Calculated properties

| Crystal | Space group | Case | Functional | Remark | Result |
|---|---|---|---|---|---|
| Rb2PoBr6(111) surface | Fm-3m | thickness t = 18.7 Å | HSE06 hybrid DFT | - | γ_surf 0.04 J/m^2 |
| Cr2FeSrO8 | P-3 | - | r2SCAN+rVV10 | - | DOS within ~0.4 eV of EF 0.255 states/eV per atom; spin polarization near the Fermi level -99.24 %; maximum spin magnetic moment on a single atom 3.782 μ_B |
| Zn3Sb2O6 | P21/c | - | HSE06 hybrid DFT | - | calculated E_gap 4.15 eV |
| Sn4RhIr2 | P1 | - | r2SCAN meta-GGA | - | DOS within ~0.4 eV of EF 0.501 states/eV per atom; excess enthalpy over a mechanical mixture of C2/m Rh3Sn4 and C2/m Ir3Sn4 -3.097 meV per atom |
| AgCuCo8Ru6 | P1 | - | DFT (PBEsol) | - | mean interatomic distance between copper and its 12 nearest neighbouring atoms 2.617 angstrom |
| Sr2Rh4ZnSn3 | P-4m2 | neutral Sn vacancy (4-fold site), 30-atom cell, from the pure elements | HSE06 hybrid DFT | doubtful: it includes the strain energy of another functional's geometry | defect formation energy 2.76 eV |
| Cu2Lu2O5 | C2/m | - | MACE-MPA-0 (machine-learned potential) | - | bulk modulus 146 GPa |
| Ga2SiS(110) surface | I-42d | thickness t = 11.7 Å | HISS | - | ionization potential (IP) 5.77 eV |
| Sn3GaSc2 | - | (001) film, thickness ≈ 8 Å, indices referred to the ordered cell, Al substituted for the outermost Sn | MVS | - | WF 3.68 eV |
| SiN2 | Pa-3 | - | evGW0@r2SCAN | - | calculated widest DOS gap near the Fermi level EF 7.264 eV; calculated energy gap between occupied and unoccupied states 7.264 eV |
| NiTi2(110) surface | I4/mmm | thickness t = 12.6 Å | HSE06 hybrid DFT | - | DOS within ~0.2 eV of EF 0.542 states/eV per atom |
| AuNiMn4N2(11-20) surface | P-6m2 | thickness t = 4.2 Å | PBEsol+DMFT | - | largest long-lived d-shell local moment in the paramagnetic state 3.750 μ_B; largest instantaneous d-electron local moment 3.892 μ_B |
| Fe3Ru6Ti2HfC3 | C2/m | - | PET-OMat-S (machine-learned potential) | - | Voigt–Reuss–Hill shear modulus 155.3 GPa; polycrystalline Young's modulus (Hill) 383.6 GPa; ω_max(Γ) of the simulation cell 738.0 1/cm; excess enthalpy over a mechanical mixture of P4/mmm HfRu2FeC and P4/mmm TiRu2FeC 2.026 meV per atom; Poisson's ratio (Hill) 0.235; polycrystalline longitudinal elastic wave velocity vl 6.800 km s⁻¹ |
| Pt3Ni | Pmmm | - | HSE12 | - | total magnetic moment per atom 0.65 μ_B/atom |
| Al4CrHf | Pmma | - | HSE12 | - | total magnetic moment per atom 0.33 μ_B/atom |
| Ga2InBaGe(100) surface | C2 | thickness t = 9.7 Å | HSE06 hybrid DFT | doubtful: it includes the strain energy of another functional's geometry | γ_surf 0.47 J/m^2 |
| PtTa4 | P-1 | - | PET-MAD-S 1.6 (machine-learned potential) | - | bulk modulus 179 GPa |
| BaIrAs2 | - | (001) film, about 11 Å thick (on the ordered crystal's own axes), with Ru for the outermost Ir | HSE06 hybrid DFT | - | DOS within ~0.2 eV of EF 0.308 states/eV per atom |
| CdRb2F2Cl2 | I4/mmm | - | DFT (PBEsol) | - | c13 11.04 GPa; c33 39.90 GPa; c44 6.12 GPa; Poisson's ratio (Hill) 0.301; polycrystalline longitudinal elastic wave velocity vl 3.307 km s⁻¹; polycrystalline shear wave velocity 1.765 km s⁻¹ |
| HgPdTl2Cl6(100) surface | C2/m | thickness t = 10.3 Å | rSCAN | doubtful: it includes the strain energy of another functional's geometry | γ_surf 0.10 J/m^2 |
| Pt2Cu | I4/mmm | - | PET-OMat-S (machine-learned potential) | - | ΔEf -0.10 eV per atom |
| Ni5Rh3Ag | Fmm2 | - | r2SCAN meta-GGA | - | DOS within ~0.4 eV of EF 1.010 states/eV per atom; spin polarization near the Fermi level -54.93 %; maximum spin magnetic moment on a single atom 0.943 μ_B |
| InPd2Y2(100) surface | P4/mbm | thickness t = 11.5 Å | optB86b-vdW | - | DOS within ~0.2 eV of EF 0.604 states/eV per atom |
| Ge2N2S | Cmc21 | - | AK13 | - | average high-frequency dielectric constant 4.693; mean long-wavelength refractive index 2.166 |
| Al6NiTi(010) surface | C2/m | thickness t = 9.8 Å | rVV10 | - | WF 4.34 eV |
| Sr2OTe(100) surface | Cmcm | thickness t = 10.6 Å | HISS | - | calculated E_gap 2.19 eV |
| ZrSn2S2Se4 | Cm | - | r2SCAN+D3(BJ) | - | lattice parameter along the a axis 14.09 angstrom; lattice parameter b 3.755 angstrom; c-axis length 8.883 angstrom; density 5.175 g/cc; mean distance to the closest neighbouring atom 2.629 angstrom; cell angle beta (conventional cell) 104.6 degrees |
| Sn5Ge5Si2 | Pm | C_Ge center (next to 2 Ge and 2 Sn), 1 out of 10 | HSE06 hybrid DFT | doubtful: it includes the strain energy of another functional's geometry | substitutional energy 3.56 eV |
| La3PAs2(001) surface | Immm | thickness t = 19.3 Å | HSE06 hybrid DFT | - | calculated E_gap 0.00 eV |
| Ba2SnTe3 | P-3m1 | - | HSE06 hybrid DFT | - | lattice parameter along the a axis 4.827 angstrom; c-axis length 11.86 angstrom |
| Ru2LaSi2N(100) surface | I4/mmm | thickness t = 4.1 Å | SCAN+rVV10 | doubtful: it includes the strain energy of another functional's geometry | γ_surf 2.15 J/m^2 |
| layered hexagonal MoMgN2 | - | Y_Mg center, 1 out of 8 | HSE06 hybrid DFT | doubtful | calculated widest DOS gap near the Fermi level EF 0.845 eV; net spin magnetisation per cell 0.500 μ_B; maximum spin magnetic moment on a single atom 0.149 μ_B |